Relaxed structures from a DFT study of an extra Ar atom in amorphous Ti35Al15N50

They can include metastable forms, forms that only their symmetry keeps from distorting, and reference structures, such as a clean host or a free molecule. Many lattices were held, and may come from another functional. Learned potentials proposed many of the starting structures, and made any amorphous part.

A cell of the glass after its guest was taken out (18 Al, 60 N and 42 Ti atoms), relaxed in r2SCAN:
120
Lattice="10.8072 0.0812 0.0306 0.0777 10.971 -0.2084 0.0383 -0.2111 11.323" pbc="T T T"
Ti 5.726 4.956 -0.05
Al 3.552 6.89 -0.046
N 4.824 0.277 0.059
Ti 9.89 4.089 0.083
N 7.873 4.724 0.276
N 0.684 0.825 0.376
N 5.449 7.051 0.748
Ti 9.382 1.374 0.759
N 7.269 1.819 0.908
Ti 5.369 2.212 0.929
Al 2.376 4.792 1.066
N 0.313 8.971 1.054
Ti 9.171 9.484 1.076
N 2.927 9.509 1.504
Al 1.337 10.623 1.457
Ti 8.645 6.372 1.551
Ti 4.482 10.607 1.642
N 5.425 4.121 1.763
N 9.706 3.047 1.913
N 3.02 6.416 1.898
Ti 7.595 3.74 2.042
Ti 1.86 7.999 2.042
Ti 6.297 8.369 1.965
N 9.32 0.134 2.42
N 8.209 8.272 2.381
N 4.236 1.527 2.541
Ti 4.851 5.968 2.481
N 1.908 3.861 2.652
N 6.045 10.139 2.9
Ti 10.679 4.366 2.97
Al 2.42 2.089 3.053
N 7.713 5.331 3.076
N 1.367 0.58 3.37
Ti 4.88 3.278 3.442
Ti 8.043 10.191 3.382
Ti 9.473 1.835 3.617
N 5.75 7.379 3.687
N 9.924 6.084 3.812
N 1.341 8.237 3.965
Ti 8.069 7.142 4.065
N 4.418 5.047 4.211
Ti 0.36 10.234 4.165
Ti 5.322 0.656 4.255
Al 2.671 4.462 4.299
N 10.375 3.327 4.569
N 3.166 2.625 4.744
Ti 5.747 9.041 4.747
Al 7.027 2.524 4.814
N 4.031 10.206 4.834
Al 0.425 6.807 4.88
Ti 8.639 4.717 4.994
N 7.852 9.06 4.987
N 9.568 0.33 5.083
Ti 2.551 0.641 5.263
Al 5.475 6.146 5.254
Ti 2.564 8.93 5.428
N 1.651 5.349 5.526
N 7.31 6.16 5.796
Al 0.396 3.993 6.035
N 1.204 10.311 5.982
N 6.119 1.262 6.08
Ti 7.956 -0.02 6.164
Ti 4.39 2.608 6.377
N 10.291 7.68 6.352
Ti 4.856 10.868 6.643
Ti 7.942 8.027 6.686
Ti 10.628 1.049 6.833
N 9.697 4.879 6.78
N 5.925 8.893 6.838
N 4.671 6.242 6.924
N 3.14 1.117 7.071
Al 2.91 5.475 7.088
N 2.782 8.474 7.285
N 8.833 1.618 7.385
N 0.602 2.717 7.36
Ti 10.547 9.273 7.42
Ti 6.995 2.137 7.723
N 3.506 3.8 7.731
Ti 6.759 5.455 7.725
Al 4.51 7.903 7.74
N 8.576 9.746 7.726
Ti 10.287 6.328 7.88
Ti 2.299 10.441 7.877
Al 2.263 2.416 8.024
N 1.591 5.959 8.307
N 8.325 6.877 8.323
Ti 9.583 3.434 8.415
Ti 6.634 9.986 8.357
N 4.498 10.416 8.539
N 0.206 0.061 8.571
N 7.659 3.858 8.596
Ti 1.948 7.84 9.069
Ti 8.998 0.577 9.168
N 10.736 8.317 9.233
N 6.959 0.886 9.417
Ti 8.715 8.556 9.535
Al 3.882 3.651 9.588
N 10.169 5.098 9.635
N 6.271 5.864 9.57
Ti 4.904 1.136 9.67
N 2.87 2.023 9.736
N 4.135 7.818 9.747
N 2.156 9.725 9.791
Al 1.282 5.174 9.957
Ti 8.282 5.729 10.011
N 6.767 9.022 10.004
Al 0.442 10.27 10.123
N 9.563 2.291 10.223
Al 3.928 9.67 10.155
Al 5.877 7.477 10.34
Ti 7.495 2.688 10.415
N 5.446 2.984 10.386
N 9.23 10.361 10.665
Al 1.473 2.037 10.877
N 3.635 4.864 10.91
N 1.733 6.773 10.936
Ti 7.083 10.79 10.978
Ti 10.762 7.455 11.073
N 1.152 3.8 11.24
N 8.727 7.313 11.175

A cell of the glass after its guest was taken out (18 Al, 60 N and 42 Ti atoms), relaxed in r2SCAN:
120
Lattice="10.8072 0.0812 0.0306 0.0777 10.971 -0.2084 0.0383 -0.2111 11.323" pbc="T T T"
Al 3.492 6.935 -0.057
N 9.214 7.607 -0.072
N 5.002 0.419 0.024
Ti 9.841 3.994 0.019
N 1.039 4.14 -0.002
Ti 5.821 5.029 -0.029
N 7.928 4.73 0.274
N 0.827 0.99 0.49
N 5.315 7.079 0.747
Ti 9.347 1.341 0.797
N 7.322 1.873 0.921
Ti 5.434 2.309 0.931
N 3.191 9.699 0.988
Al 2.359 4.769 1.128
Ti 9.268 9.452 1.158
Al 1.606 10.633 1.416
N 0.415 9.163 1.508
Ti 4.651 10.685 1.527
Ti 9.133 6.552 1.75
N 9.744 2.958 1.885
N 5.601 4.203 1.851
Ti 7.699 3.654 1.965
Ti 6.269 8.345 1.958
Ti 1.369 7.567 2.246
N 2.901 6.229 2.256
N 9.123 0.182 2.405
N 4.285 1.577 2.423
N 8.245 8.23 2.42
Ti 4.84 5.951 2.492
N 1.901 3.73 2.674
N 10.857 6.402 2.868
Ti 10.492 4.322 2.961
N 5.933 10.071 3.009
Al 2.514 2.05 3.098
N 8.486 5.327 3.272
N 1.513 0.494 3.384
Ti 7.94 10.136 3.372
Ti 4.933 3.291 3.487
Ti 9.373 1.736 3.646
N 5.734 7.296 3.7
Al 2.543 5.045 3.858
Ti 0.444 10.131 4.027
Ti 7.729 7.15 4.075
N 1.416 8.241 4.085
Ti 5.062 0.658 4.295
N 4.346 4.948 4.272
N 10.154 3.357 4.604
N 3.52 2.2 4.71
Al 6.993 2.281 4.764
Al 0.374 6.82 4.766
Ti 5.65 8.988 4.798
N 9.628 0.189 5.022
Ti 8.368 4.461 5.023
N 7.728 9.035 4.989
N 3.991 10.133 4.96
Ti 2.546 0.557 5.337
Al 5.306 6.112 5.318
N 1.472 5.336 5.394
Ti 2.608 8.829 5.537
N 7.133 6.066 5.838
N 1.154 10.256 5.939
Al 0.217 4.024 5.996
Ti 8.083 10.879 5.958
N 6.035 1.097 6.076
N 10.07 7.564 6.156
Ti 4.39 2.557 6.43
N 4.093 6.632 6.543
Ti 7.916 8.013 6.702
Ti 10.626 1.055 6.75
N 9.424 4.809 6.822
Ti 4.812 10.801 6.778
N 5.836 8.892 6.928
Al 2.722 5.464 6.952
N 3.101 1.128 7.154
Ti 10.513 9.263 7.226
N 8.838 1.55 7.311
N 0.581 2.753 7.293
N 2.633 8.61 7.429
Ti 6.969 1.986 7.696
N 3.518 3.877 7.687
Ti 7.394 5.357 7.709
N 8.556 9.723 7.698
Al 4.383 7.956 7.764
Ti 10.256 6.354 7.861
Ti 2.245 10.483 7.941
Al 2.232 2.505 8.039
N 1.507 5.877 8.331
Ti 9.545 3.36 8.399
N 8.383 6.911 8.383
Ti 6.644 9.925 8.427
N 0.208 0.096 8.488
N 7.596 3.63 8.591
N 4.305 10.412 8.723
N 10.739 8.169 8.866
Ti 1.917 7.743 8.982
Ti 8.989 0.479 9.068
N 6.945 0.85 9.425
Ti 8.827 8.584 9.458
Al 3.902 3.767 9.599
N 10.078 4.985 9.59
N 6.43 5.868 9.606
Ti 4.871 1.158 9.672
N 4.067 7.8 9.727
N 2.859 2.157 9.767
N 1.843 9.564 9.913
Al 1.07 5.29 10.057
N 6.887 8.97 10.125
Al 0.501 10.779 10.105
N 9.551 2.215 10.202
Ti 8.439 5.898 10.209
Al 5.84 7.467 10.29
Ti 7.49 2.621 10.355
N 5.46 3.046 10.4
Al 3.667 9.626 10.39
N 9.523 10.255 10.66
Ti 0.302 8.189 10.889
Al 1.601 2.218 11.045
N 3.65 4.894 11.028
N 1.622 6.809 11.109
Ti 7.043 -0.135 11.19

A cell of the glass after its guest was taken out (18 Al, 60 N and 42 Ti atoms), relaxed in r2SCAN:
120
Lattice="10.8072 0.0812 0.0306 0.0777 10.971 -0.2084 0.0383 -0.2111 11.323" pbc="T T T"
N 8.856 7.589 -0.05
N 1.082 4.036 -0.025
Ti 9.863 4.023 0.039
Ti 5.802 4.987 -0.035
Al 3.523 6.914 -0.038
N 7.881 4.663 0.235
N 0.758 0.895 0.445
N 5.331 7.066 0.725
Ti 9.358 1.358 0.78
N 7.3 1.854 0.9
Ti 5.405 2.287 0.896
N 3.195 9.67 1.019
Al 2.382 4.681 1.127
Ti 9.152 9.539 1.137
N 0.354 9.083 1.304
Al 1.568 10.554 1.383
Ti 4.646 10.674 1.521
N 5.56 4.193 1.826
Ti 9.194 6.603 1.789
N 9.741 2.968 1.887
Ti 6.307 8.373 1.922
Ti 7.673 3.65 1.962
N 2.889 6.191 2.242
Ti 1.3 7.477 2.205
N 9.157 0.187 2.415
N 4.267 1.563 2.398
Ti 4.832 5.962 2.489
N 8.274 8.275 2.467
N 1.907 3.716 2.7
Ti 10.463 4.357 2.986
N 5.975 10.082 2.988
Al 2.493 2.018 3.076
N 10.838 6.385 3.053
N 8.481 5.326 3.286
N 1.479 0.463 3.361
Ti 7.974 10.161 3.415
Ti 4.893 3.301 3.457
Ti 9.404 1.768 3.629
N 5.725 7.317 3.675
Al 2.546 5.042 3.873
Ti 7.694 7.139 4.048
N 1.383 8.299 4.086
Ti 0.447 10.16 4.102
Ti 5.086 0.669 4.265
N 4.361 4.964 4.321
N 10.163 3.373 4.62
N 3.529 2.199 4.678
Al 7.009 2.318 4.716
Al 0.414 6.84 4.84
Ti 5.67 9.014 4.792
N 3.998 10.142 4.899
N 7.767 9.004 5.004
N 9.609 0.217 5.053
Ti 8.39 4.487 5.057
Ti 2.594 0.57 5.346
Al 5.267 6.213 5.333
N 1.515 5.351 5.431
Ti 2.634 8.803 5.511
N 7.116 6.09 5.856
N 1.195 10.362 5.918
N 6.08 1.153 6.022
Al 0.254 4.038 6
Ti 8.1 10.825 5.981
N 10.166 7.568 6.277
Ti 4.427 2.635 6.381
N 3.983 6.92 6.458
Ti 8.187 7.963 6.671
Ti 4.857 10.866 6.699
Ti 10.639 1.036 6.798
N 5.835 8.978 6.843
N 9.489 4.838 6.852
Al 2.735 5.581 6.957
N 3.164 1.188 7.123
N 8.859 1.57 7.336
N 0.601 2.74 7.279
N 2.248 8.61 7.426
Ti 10.759 9.181 7.392
Ti 6.989 2.008 7.662
N 3.551 3.954 7.652
N 8.622 9.703 7.69
Ti 7.317 5.386 7.751
Al 4.293 8.225 7.788
Al 2.27 2.551 7.983
Ti 10.291 6.273 8.005
Ti 2.309 10.539 7.973
Ti 9.556 3.363 8.394
N 1.555 5.915 8.375
N 8.398 6.908 8.405
Ti 6.655 9.929 8.364
N 0.229 0.07 8.536
N 7.62 3.657 8.588
N 4.389 10.302 8.607
Ti 8.991 0.482 9.087
Ti 1.912 7.817 9.127
N 10.738 8.194 9.157
N 6.951 0.848 9.387
N 6.376 5.841 9.543
Ti 8.779 8.578 9.492
Ti 4.871 1.144 9.612
Al 3.921 3.757 9.564
N 2.866 2.127 9.701
N 10.13 5.034 9.67
N 4.048 7.807 9.72
N 2.037 9.711 9.848
N 6.804 8.975 10.025
Al 1.216 5.21 10.065
Al 0.447 10.517 10.146
N 9.547 2.239 10.206
Ti 8.362 5.848 10.205
Al 5.82 7.446 10.248
Ti 7.492 2.618 10.35
N 5.457 3.013 10.358
Al 3.774 9.656 10.41
N 9.342 10.33 10.652
Al 1.542 2.097 10.935
Ti 7.103 10.814 10.94
N 3.637 4.867 10.998
N 1.699 6.766 11.112
Ti 10.85 7.743 11.159
N 4.978 0.174 11.294

A cell of the glass after its guest was taken out (18 Al, 60 N and 42 Ti atoms), relaxed in r2SCAN:
120
Lattice="10.8072 0.0812 0.0306 0.0777 10.971 -0.2084 0.0383 -0.2111 11.323" pbc="T T T"
Al 3.493 6.945 -0.077
N 9.198 7.637 -0.119
Ti 9.889 3.994 0.024
Ti 5.847 5.043 -0.014
N 5.029 0.44 0.064
N 7.994 4.776 0.312
N 0.838 0.986 0.479
Ti 9.379 1.351 0.792
N 5.313 7.119 0.754
N 7.356 1.885 0.932
Ti 5.471 2.321 0.968
N 3.192 9.7 0.966
Ti 9.265 9.463 1.133
Al 2.12 4.928 1.189
Al 1.608 10.626 1.396
N 0.415 9.152 1.462
Ti 4.647 10.691 1.54
Ti 9.163 6.543 1.709
N 0.338 5.837 1.807
N 9.788 2.953 1.895
N 5.669 4.24 1.87
Ti 6.306 8.35 1.946
Ti 7.733 3.668 1.98
Ti 1.378 7.596 2.135
N 9.136 0.187 2.389
Ti 4.772 5.962 2.42
N 8.266 8.235 2.402
N 4.349 1.585 2.521
N 1.926 3.74 2.657
Al 2.54 2.028 3.031
Ti 10.504 4.29 2.981
N 5.991 10.074 2.967
N 10.804 6.572 3.084
N 8.548 5.31 3.25
N 1.549 0.483 3.354
Ti 8.011 10.124 3.385
Ti 4.997 3.333 3.474
N 5.755 7.288 3.641
Ti 9.404 1.719 3.671
Ti 7.757 7.134 4.046
Ti 0.508 10.093 4.036
N 4.29 5.046 4.133
N 1.59 8.216 4.057
Ti 5.201 0.633 4.278
Al 2.607 4.329 4.302
N 10.232 3.301 4.657
Al 7.011 2.34 4.807
N 3.274 2.532 4.757
Al 0.626 6.782 4.848
Ti 5.665 8.996 4.763
N 4.032 10.204 4.913
N 9.636 0.138 5.003
Ti 8.411 4.473 5.023
N 7.769 8.993 4.982
Ti 2.547 0.62 5.3
Al 5.322 6.098 5.258
N 1.536 5.212 5.525
Ti 2.686 8.88 5.499
N 7.161 6.08 5.8
N 1.212 10.273 5.93
Ti 8.077 10.892 5.952
N 6.044 1.156 6.089
Al 0.208 3.985 6.088
N 10.258 7.559 6.162
Ti 4.363 2.567 6.449
N 4.202 6.518 6.601
Ti 10.633 1.076 6.749
Ti 7.788 8.047 6.706
N 9.414 4.81 6.839
Ti 4.826 10.824 6.755
N 5.848 8.892 6.915
Al 2.776 5.434 7.042
N 3.108 1.135 7.15
Ti 10.526 9.285 7.193
N 8.836 1.546 7.301
N 0.578 2.752 7.411
N 2.705 8.588 7.39
Ti 6.986 2.003 7.715
Ti 7.443 5.355 7.664
Al 4.426 7.911 7.747
N 8.548 9.729 7.678
N 3.534 3.852 7.789
Ti 10.284 6.427 7.798
Ti 2.257 10.47 7.884
Al 2.251 2.478 8.107
N 1.507 5.909 8.315
N 8.391 6.929 8.342
Ti 9.562 3.374 8.447
Ti 6.619 9.957 8.442
N 0.208 0.095 8.461
N 7.607 3.645 8.61
N 4.353 10.429 8.722
N 10.741 8.19 8.842
Ti 1.943 7.762 8.956
Ti 8.996 0.492 9.07
N 6.966 0.871 9.44
Ti 8.823 8.599 9.431
N 10.067 4.995 9.584
N 6.456 5.883 9.643
Ti 4.897 1.159 9.7
Al 3.897 3.754 9.71
N 4.093 7.803 9.709
N 2.933 2.095 9.812
N 1.858 9.576 9.872
Al 1.046 5.303 10.001
N 6.893 8.996 10.13
N 9.569 2.224 10.209
Ti 8.437 5.901 10.196
Al 0.441 -0.182 10.287
Al 5.854 7.486 10.296
Ti 7.508 2.642 10.373
N 5.489 3.06 10.435
Al 3.673 9.626 10.368
N 9.533 10.271 10.642
Ti 0.288 8.185 10.853
N 1.651 6.831 11.006
Al 1.671 2.203 11.073
Ti 7.071 -0.116 11.204
N 1.124 3.898 11.19
N 3.686 4.893 11.169

A cell of the glass with one added Ar atom (18 Al, 1 Ar, 60 N and 42 Ti atoms), relaxed in r2SCAN:
121
Lattice="10.8072 0.0812 0.0306 0.0777 10.971 -0.2084 0.0383 -0.2111 11.323" pbc="T T T"
Ti 5.825 4.984 -0.048
Al 3.635 6.867 -0.05
N 4.852 0.269 0.145
Ti 9.974 4.259 0.128
N 7.875 4.665 0.203
N 0.684 0.787 0.453
Ti 9.398 1.408 0.717
N 5.717 7.01 0.77
N 7.347 1.82 0.977
Ti 5.402 2.26 1.003
Ti 9.15 9.351 0.992
Al 2.448 4.735 1.087
Ti 8.205 6.412 1.299
N 10.317 5.888 1.381
N 0.13 8.584 1.363
Ti 4.267 10.711 1.718
N 5.575 4.19 1.834
N 2.606 9.754 1.842
Al 0.949 10.8 1.843
N 9.797 3.004 1.881
Ti 7.691 3.625 1.946
N 3.201 6.348 1.857
Ti 1.902 7.974 1.894
Ti 6.287 8.524 1.955
N 9.573 0.075 2.3
N 4.124 1.707 2.45
N 8.308 8.259 2.439
Ti 4.992 6.008 2.453
N 1.894 4.063 2.749
Ti 10.613 4.43 2.868
Ti 10.166 7.228 2.883
N 5.895 10.311 2.946
Al 2.391 2.325 3.223
N 8.462 5.49 3.172
Ti 7.957 10.346 3.226
Ti 9.966 1.72 3.516
Ti 4.883 3.398 3.523
N 1.123 1.017 3.555
N 5.694 7.474 3.694
N 1.428 7.215 3.777
Al 2.52 5.528 3.866
Ti 7.665 7.276 4.071
N 4.366 5.167 4.191
Ar 10.432 9.484 4.22
Ti 5.024 0.854 4.303
N 8.466 1.017 4.6
N 10.254 3.444 4.579
Ti 5.58 9.182 4.679
N 3.482 2.272 4.772
Al 7.16 2.449 4.834
N 7.708 9.224 4.947
N 3.878 10.216 4.923
Ti 8.79 4.926 5.042
Ti 2.397 0.572 5.311
Al 5.375 6.221 5.293
Al 0.393 6.368 5.258
N 1.831 5.137 5.589
N 7.232 6.178 5.765
Ti 1.924 8.708 5.762
Al 0.497 3.907 6.003
Ti 7.771 0.029 6.144
N 6.07 1.281 6.086
N 1.098 10.408 6.181
Ti 4.407 2.555 6.471
N 0.335 7.711 6.493
N 10.006 5.203 6.649
Ti 7.715 8.123 6.713
Ti 4.795 10.798 6.679
N 5.867 8.909 6.889
N 4.64 6.252 6.966
N 3.077 1.077 7.098
Ti 10.712 1.115 7.071
Al 2.953 5.386 7.107
N 8.87 1.608 7.354
N 2.875 8.653 7.384
N 0.634 2.788 7.481
Ti 10.577 9.371 7.508
Ti 6.709 5.471 7.677
N 8.571 9.772 7.711
Ti 7.045 2.191 7.752
N 3.561 3.756 7.806
Al 4.506 7.879 7.823
Ti 10.466 6.442 8.02
Al 2.303 2.41 8.101
Ti 2.343 10.492 8.062
N 8.347 6.911 8.228
N 1.764 6.028 8.41
Ti 6.642 10.043 8.402
Ti 9.677 3.455 8.549
N 7.737 3.91 8.584
N 4.526 10.461 8.619
N 0.237 0.087 8.728
Ti 8.983 0.546 9.159
Ti 1.916 7.88 9.239
N 10.761 8.298 9.33
N 6.978 0.92 9.45
N 6.232 5.865 9.523
Ti 8.727 8.557 9.467
Al 3.957 3.608 9.62
N 10.3 5.216 9.713
Ti 4.943 1.134 9.753
N 2.928 1.963 9.788
Ti 8.264 5.667 9.836
N 4.215 7.829 9.832
N 2.215 9.741 9.918
Al 1.565 5.173 10.041
N 6.797 9.078 10.054
N 9.606 2.333 10.212
Al 4.018 9.665 10.216
Al 0.46 10.244 10.235
Al 5.996 7.481 10.35
Ti 7.551 2.705 10.429
N 5.499 2.993 10.446
N 9.262 10.339 10.653
Al 1.527 1.967 10.946
N 3.601 4.871 10.852
N 1.801 6.88 11.053
N 8.596 7.326 11.054
N 1.244 3.74 11.243
Ti 10.631 7.039 11.179
Ti 7.02 -0.136 11.264

A cell of the glass after its guest was taken out (18 Al, 60 N and 42 Ti atoms), relaxed in r2SCAN:
120
Lattice="10.8072 0.0812 0.0306 0.0777 10.971 -0.2084 0.0383 -0.2111 11.323" pbc="T T T"
N 1.197 3.962 -0.068
Ti 5.801 4.985 -0.035
Al 3.656 6.883 -0.046
N 4.856 0.275 0.118
Ti 9.985 4.261 0.16
N 7.881 4.686 0.25
N 0.681 0.777 0.434
Ti 9.411 1.404 0.731
N 5.551 7.096 0.755
N 7.347 1.816 0.969
Ti 5.405 2.277 0.991
Ti 9.168 9.347 0.988
Al 2.41 4.745 1.125
Ti 8.345 6.367 1.389
N 0.208 8.731 1.351
N 10.356 5.97 1.48
N 2.717 9.767 1.733
Ti 4.365 10.718 1.704
N 5.561 4.204 1.847
Ti 1.972 8.024 1.835
Al 0.964 10.725 1.799
N 9.812 2.987 1.909
N 3.152 6.334 1.939
Ti 6.39 8.479 1.944
Ti 7.686 3.617 1.967
N 9.588 0.05 2.349
N 4.155 1.695 2.445
Ti 4.98 6.022 2.472
N 8.429 8.238 2.482
N 1.872 4.057 2.778
Ti 10.482 4.446 2.948
Ti 10.379 7.447 2.859
N 6.008 10.293 2.94
Al 2.393 2.323 3.207
N 8.348 5.295 3.229
Ti 8.075 10.3 3.281
N 1.17 0.962 3.505
Ti 10.027 1.664 3.528
Ti 4.879 3.398 3.527
N 5.797 7.443 3.697
Al 2.511 5.537 3.86
N 1.407 7.392 3.854
Ti 7.801 7.191 4.07
N 4.366 5.169 4.216
Ti 5.074 0.851 4.285
N 8.53 0.975 4.641
N 10.268 3.379 4.617
Ti 5.671 9.179 4.652
N 3.491 2.239 4.754
Al 7.212 2.406 4.865
N 3.954 10.236 4.859
N 7.821 9.199 4.977
Ti 8.666 4.804 5.135
Ti 2.399 0.513 5.239
Al 0.281 6.34 5.241
Al 5.404 6.226 5.298
N 1.786 5.179 5.582
Ti 1.737 8.642 5.649
N 7.246 6.172 5.814
Al 0.487 3.905 6.023
N 0.972 10.368 6.013
N 6.09 1.282 6.082
Ti 7.811 0.014 6.18
N 0.175 7.705 6.449
Ti 4.374 2.528 6.468
Ti 4.795 10.794 6.646
N 9.962 5.154 6.693
Ti 7.732 8.114 6.723
N 5.87 8.92 6.854
Ti 10.681 1.122 7.014
N 4.647 6.252 6.972
N 3.014 1.04 7.057
Al 2.941 5.394 7.098
N 2.808 8.629 7.273
N 8.857 1.614 7.364
N 0.617 2.781 7.498
Ti 10.516 9.382 7.478
Ti 7.04 2.209 7.748
Ti 6.699 5.49 7.718
N 8.543 9.774 7.743
N 3.539 3.746 7.792
Al 4.459 7.911 7.766
Ti 10.429 6.44 8.039
Ti 2.312 10.435 7.976
Al 2.286 2.381 8.102
N 8.335 6.915 8.265
N 1.746 6.026 8.409
Ti 6.622 10.046 8.4
Ti 9.681 3.49 8.568
N 7.733 3.923 8.61
N 4.507 10.469 8.585
N 0.225 0.082 8.663
Ti 8.973 0.56 9.159
Ti 1.915 7.868 9.226
N 10.748 8.3 9.317
N 6.97 0.933 9.444
Ti 8.716 8.559 9.504
Al 3.934 3.621 9.623
N 6.228 5.877 9.565
Ti 4.937 1.148 9.732
N 10.29 5.246 9.748
N 2.922 1.981 9.793
N 4.18 7.851 9.775
N 2.191 9.753 9.846
Ti 8.254 5.69 9.907
N 6.78 9.085 10.046
Al 1.572 5.191 10.063
N 9.609 2.345 10.232
Al 3.98 9.692 10.186
Al 0.447 10.255 10.194
Al 5.945 7.508 10.331
Ti 7.553 2.721 10.437
N 5.489 3.012 10.443
N 9.253 10.354 10.654
N 3.582 4.881 10.873
Al 1.523 1.975 10.953
N 1.824 6.911 11.069
N 8.575 7.346 11.112
Ti 10.638 7.079 11.155
Ti 7.023 -0.127 11.255

A cell of the glass after its guest was taken out (18 Al, 60 N and 42 Ti atoms), relaxed in r2SCAN:
120
Lattice="10.8072 0.0812 0.0306 0.0777 10.971 -0.2084 0.0383 -0.2111 11.323" pbc="T T T"
N 5.016 0.444 0.008
Ti 5.72 5.056 0.03
Al 3.488 6.999 -0.021
Ti 9.945 4.213 0.147
N 7.88 4.774 0.32
N 0.728 0.782 0.423
Ti 9.445 1.405 0.813
N 5.283 7.108 0.805
N 7.356 1.902 0.909
Ti 5.443 2.321 0.948
N 3.219 9.702 0.936
Al 2.424 4.631 1.102
Ti 9.293 9.431 1.073
N 0.324 8.907 1.249
N 10.47 6.063 1.416
Al 1.545 10.418 1.353
Ti 8.538 6.473 1.477
Ti 4.674 10.663 1.51
N 9.771 3.057 1.91
N 5.469 4.22 1.855
Ti 7.662 3.662 2.011
Ti 6.238 8.355 2.008
N 2.784 6.226 2.213
Ti 1.07 7.268 2.216
N 9.199 0.18 2.397
N 4.332 1.506 2.435
N 8.234 8.327 2.419
Ti 4.78 5.993 2.545
N 2.302 3.632 2.651
Ti 10.249 4.65 2.97
N 5.971 10.111 3.012
Al 2.547 1.892 3.054
N 1.486 0.374 3.332
N 8.453 5.394 3.307
Ti 7.96 10.178 3.341
Ti 4.752 3.341 3.467
Ti 9.481 1.886 3.657
N 5.759 7.326 3.753
Al 2.522 5.053 3.857
N 1.21 8.185 4.046
Ti 7.822 7.227 4.079
Ti 0.369 10.168 4.095
Ti 5.117 0.706 4.284
N 4.343 5.049 4.32
N 10.269 3.453 4.585
N 3.518 2.161 4.713
Al 7.006 2.431 4.758
Ti 5.697 9.029 4.814
N 3.999 10.122 4.934
Al 0.397 6.731 4.973
N 7.804 9.131 5
N 9.655 0.373 5.074
Ti 8.513 4.623 5.229
Ti 2.571 0.544 5.346
Al 5.405 6.141 5.337
Ti 2.489 8.844 5.449
N 1.704 5.355 5.516
N 7.24 6.101 5.84
Al 0.422 4.021 5.994
N 1.161 10.267 5.963
N 6.092 1.212 6.116
Ti 8.034 0.019 6.181
N 10.167 7.628 6.348
Ti 4.421 2.552 6.439
Ti 7.998 8.039 6.727
Ti 4.856 10.808 6.709
Ti 10.663 1.068 6.825
N 9.744 4.875 6.856
N 5.875 8.891 6.899
N 4.64 6.262 7.006
N 3.151 1.075 7.145
Al 2.922 5.434 7.074
N 0.668 2.718 7.306
N 2.703 8.474 7.322
N 8.883 1.7 7.383
Ti 10.518 9.25 7.408
Ti 7.028 2.217 7.717
N 8.566 9.781 7.738
N 3.54 3.778 7.754
Ti 6.665 5.523 7.77
Al 4.445 7.925 7.819
Ti 2.275 10.415 7.914
Ti 10.312 6.35 7.963
Al 2.288 2.412 8.069
N 1.626 5.923 8.322
N 8.258 6.869 8.33
Ti 9.608 3.405 8.395
Ti 6.63 9.987 8.388
N 0.211 0.058 8.549
N 7.676 3.946 8.641
N 4.467 10.416 8.646
Ti 9.003 0.569 9.097
Ti 1.885 7.815 9.137
N 10.693 8.202 9.168
N 6.976 0.968 9.392
Ti 8.711 8.562 9.53
Al 3.925 3.698 9.624
N 6.183 5.922 9.634
Ti 4.897 1.163 9.65
N 2.059 9.713 9.749
N 2.921 2.043 9.787
N 10.231 5.296 9.798
N 4.091 7.864 9.766
Al 1.448 5.156 10.009
Ti 8.2 5.683 9.955
N 6.779 9.076 10.061
Al 0.398 10.343 10.129
N 9.587 2.363 10.21
Ti 7.55 2.799 10.425
N 5.48 3.057 10.436
Al 5.826 7.551 10.382
Al 3.787 9.684 10.354
N 9.291 10.363 10.667
Al 1.515 2.003 10.933
N 3.586 4.931 10.943
N 1.713 6.832 10.969
Ti 10.603 7.071 10.979
Ti 7.086 -0.043 11.142
N 1.191 3.755 11.238
N 8.608 7.407 11.172
